| Formula | Symmetry | Method | Bulk modulus [GPa] |
|---|---|---|---|
| tetragonal AlGa4Ir | I4/mcm, #140 | PET-OMat-S (machine-learned potential) | 100 |
| tetragonal GaHf3Ru2 | P4/mmm, #123 | PET-OMAD-S (machine-learned potential) | 162 |